According to HSE06, tetragonal Y12TlSn3 in P4/mmm has a DOS near EF (about ±0.4 eV) of 1.116 states/eV per atom.